DFT results

Compound	Symmetry	Method	Result
ordered W₁.₅Mo₀.₅N₃	P2₁, monoclinic	DFT-r2SCAN	volume 10.5 Å³/atom
KLaBi₂O₅	Pnma, orthorhombic	DFT-HSE06	calculated VBM–CBM gap 3.01 eV